Calculated properties

- Ti2TaRe (Fm-3m): PBEsol total magnetic moment per atom 0.00 Bohr magnetons per atom